| crystal | system | theory | remark | result |
|---|---|---|---|---|
| amorphous InGaZnO$_{4}$ quenched at 270 K/ps | O atom (bonded to 1 In, 1 Ga and 1 Zn; 3.34 Å from the defect) at an O vacancy (charge +2; the missing O was bonded to 1 In, 1 Ga and 2 Zn; nearest metals In at 2.2 Å, Ga at 2.4 Å, Zn at 2.4 Å, Zn at 2.5 Å and In at 3.6 Å) | r²SCAN | not checked against measurements; a learned potential made the glass; without the cell's charged background, about 0.2 eV higher per unit of positive charge; with the core hole its sign may differ | initial-state O 1s binding-energy shift (relative to its element's mean in the defect-free film) 0.36 eV; initial-state O 1s binding-energy shift (relative to the same atom without the defect) 0.00 eV |
| surface reaction Al(N(CH$_{3}$)$_{2}$)2(acac)(ads) → Al(N(CH$_{3}$)$_{2}$)2(ads) + acac(ads) on Al/Sc-terminated Al$_{3}$Sc(111) | acac: acetylacetonate | rev-vdW-DF2 | DFT didn't follow the whole path | Al-O distance in the transition state (breaking bond) 3.05 Å; magnitude of the transition state's imaginary frequency (rigid slab) 67 cm-1; net Bader charge on the adsorbate in the transition state -2.54 e; zero-point correction to the forward barrier -0.02 eV |